Compound	System	Functional	Remark	Result
elementary step Ir(acac)(CO)₂* → Ir(CO)₂* + acac* over Ir(100)	acac: acetylacetonate	r2SCAN+rVV10//rev-vdW-DF2	this method puts whole depositions too far uphill	reaction energy (each species adsorbed separately) -0.63 eV
amorphous SiO₂ with one OH group per six Si atoms (Si₃₆O₇₅H₆ model)	reaction Si-O + CH3OH → Si-OCH3 + H-O of one molecule with one Si-O bond, at one 1.61 Å bond picked for a low product, with the attacked Si bonded to 4 O, and the leaving O to 2 Si at an angle of 141° to the bond	rev-vdW-DF2 on r2SCAN+rVV10 geometries	the same calculation in r2SCAN+rVV10 missed its lab check on reaction energies; the glass is a bond-switching model	reaction energy (from the free gas and the empty glass, negative if favourable) -0.71 eV